Calculated properties

reaction Ru(acac)3(g) + 19/2 O3(g) → Ru(s) + 9 CO2(g) + 6 CO(g) + 21/2 H2O(g), acac: acetylacetonate by ωB97M-V with measured sublimation enthalpies (remark: this method missed its lab check) => reaction enthalpy at 298 K -75.37 eV
Mo(s) formation from Mo(C6H6)(CO)3(g) and 6 O2(g) with 6 CO2(g), 3 CO(g) and 3 H2(g) as by-products by CCSD(T) with measured sublimation enthalpies => reaction enthalpy at 298 K -24.72 eV
the reaction Rh(hfac)(CO)2(g) + 2 NH3(g) → Rh(s) + CF3CHO(g) + 2 HCN(g) + 3 CO(g) + 1/2 H2(g) + 3 HF(g), hfac: hexafluoroacetylacetonate by ωB97M(2) with measured sublimation enthalpies (remark: the same calculation in ωB97M-V missed its lab check) => reaction enthalpy at 298 K 3.46 eV